Computed values

AlAu2Ir2Mn [P4mm, No. 99]
functional: r2SCAN
bulk modulus B: 185 GPa

WSeCl4 [I4, No. 79]
functional: G0W0 with spin-orbit coupling
calculated energy gap: 3.25 eV

RbLiO [I41/acd]
functional: HSE06
heat of formation: -1.37 eV/atom

Pd4Li2GeSi (112) surface [P4/mmm, No. 123]
functional: RPBE
oxygen adsorption energy calculated with the RPBE functional: -0.04 eV
ΔE_ads(CO) at the RPBE level: -0.76 eV
RPBE adsorption energy of O relative to that of CO: 0.72 eV

Zn3BeMg2P4 (0001) surface [P-3m1, No. 164]
functional: the study of adsorption in HSE06+D4 (starting from r²SCAN's structures)
E_ads of NH3 (HSE06+D4): -1.16 eV

Nb2TaRbO8 [Cmcm, No. 63]
functional: r²SCAN+rVV10
net magnetic moment μ: 0.00 μ_B/atom

Hf15DyC16 [Im-3m, No. 229]
functional: r2SCAN
remark: 4f moments left out
net magnetic moment μ: 0.00 μ_B/atom

GeS2 [P21/c, No. 14]
functional: HSE06
net magnetic moment μ: 0.00 μ_B/atom

Sn2AuPtLa (013) surface [P21/m, No. 11]
functional: r2SCAN
γ_surf: 1.01 J/m^2

Hf3O5F2 [P-1]
functional: r2SCAN
bulk modulus B: 136 GPa

HfZrSi [P4/mbm]
functional: r2SCAN
shear elastic modulus: 101 GPa
Young's modulus: 245 GPa

FeAcO3 [Pm-3m, No. 221]
functional: HSE06
calculated energy gap: 3.69 eV